With r2SCAN, we obtain for Mg₅RhAu₂In₂ (space group P4/mbm) a mean Bader charge (Mg) of 1.54 e, a mean Bader charge (Rh) of -3.04 e, a mean Bader charge (Au) of -1.95 e and a mean Bader charge (In) of -0.37 e.
Calculations on Ba₃Fe₂PtO₉ (space group P3̄m1) with r2SCAN+U yield a mean Bader charge (Ba) of 1.60 e, a mean Bader charge (Fe) of 1.89 e, a mean Bader charge (Pt) of 1.88 e and a mean Bader charge (O) of -1.16 e.
With r2SCAN+U, we obtain for Rb₂Np₃O₈(TeO₃)₂ (space group P1̄) a mean Bader charge (Rb) of 0.90 e, a mean Bader charge (Np) of 2.90 e, a mean Bader charge (Te) of 2.38 e and a mean Bader charge (O) of -1.09 e.
Calculations on HfMo₅ (space group Cmmm) with r2SCAN yield a mean Bader charge (Hf) of 1.12 e and a mean Bader charge (Mo) of -0.22 e.
Calculations on Sc₂FeIn₈ (space group P4/mmm) with r2SCAN yield a mean Bader charge (Sc) of 1.38 e, a mean Bader charge (Fe) of -0.11 e and a mean Bader charge (In) of -0.33 e.
Calculations on NaPm(SeO₄)₂ (space group I4̄m2) with r2SCAN yield a mean Bader charge (Na) of 0.91 e, a mean Bader charge (Pm) of 2.36 e, a mean Bader charge (Se) of 3.01 e and a mean Bader charge (O) of -1.16 e.
Calculations on Sc3NiRh2Sn3 (space group P-62m) with r2SCAN yield a mean Bader charge (Sc) of 1.56 e, a mean Bader charge (Ni) of -0.81 e, a mean Bader charge (Rh) of -1.52 e and a mean Bader charge (Sn) of -0.28 e.
Calculations on LaScPt2Si2 (space group P-3m1) with r2SCAN yield a mean Bader charge (La) of 1.66 e, a mean Bader charge (Sc) of 1.64 e, a mean Bader charge (Pt) of -1.71 e and a mean Bader charge (Si) of 0.06 e.